## SrMnGe [P4/nmm]
PBEsol+SOC results
total magnetic moment per atom: 0.72 Bohr magnetons per atom

## ZnZrO3 (zinc zirconate) [R-3]
PBEsol results
remark: without LO-TO splitting
ω_max(Γ): 643 cm-1

## Pt2IBr3 [P1]
r2SCAN results
remark: without LO-TO splitting
ω_max(Γ): 236 cm-1

## Al3PAsSb [Cm], sheared by +2.25% between the [010] and [001] axes
r2SCAN results
remark: without LO-TO splitting
ω_max(Γ): 420 cm-1

## Pb7SnTe8 [P4/mmm]
PBEsol results
K_0: 45 GPa

## AgCuTlInSe4 [I-4]
r2SCAN results
formation enthalpy: -0.41 eV per atom

## NaAuC2 [P-6m2]
PBEsol results
Γ-point frequency of the computational cell's topmost phonon branch: 1985 cm-1

## SrLaAgSe3 [Cmcm]
r2SCAN results
hole effective mass m_h* harmonically averaged over directions: 0.763 m₀

## CaAgSeCl [R-3m], (0001) biaxial strain, ε = +3%
rVV10 results
lowest optical-branch frequency at the BZ center (negative for an imaginary mode): 46.45 cm-1

## TiAuZnIn [F-43m]
PBEsol results
K_0: 122 GPa

## HfSnO4 [I41/amd]
HSE06+BSE results
refractive index at λ = 589 nm from the Bethe–Salpeter equation: 2.162

## Sn2BiNbO6 [R3]
r2SCAN results
theoretical lowest direct band-gap energy E_dir: 2.593 eV

## Ca2AgIn [P4/mmm]
r2SCAN results
remark: doubtful
average Fermi velocity: 5.924 10⁵ m/s

## Ti2NiAu [P4mm], (100) biaxial strain, ε = +1.2%
PBEsol results
remark: without LO-TO splitting
ω_max(Γ): 296 cm-1

## K3H2F [Immm]
PBEsol results
volume per atom: 20.6 Å3/atom

## Ba2LaTaO6 [C2/m], (001) biaxial strain, ε = -1%
vdW-DF2 results
strain-induced change in total energy: 1.953 meV atom⁻¹
average in-plane stress (tensile positive): -1.816 GPa